DFT results

Task: estimate the DFT-PBEsol result for Ti2WC2Si in P3m1, #156.
Answer: lowest optical phonon at the zone centre (negative if imaginary) 70.91 cm⁻¹

Q: What does DFT-PBEsol give for VCoSi in P63mc, #186?
A: The lowest optical phonon at the zone centre (negative if imaginary) is 169.8 cm⁻¹.

Task: estimate the DFT-PBEsol result for NbMoN2 in Pnnm.
Answer: lowest optical phonon at the zone centre (negative if imaginary) 141.7 cm⁻¹, electron-phonon coupling constant λ 0.936 and electrons' mean free path at 300 K 3.436 nm

Task: estimate the HISS result for SrCa2Zn2 in Cmmm, #65.
Answer: lowest optical phonon at the zone centre (negative if imaginary) 68.52 cm⁻¹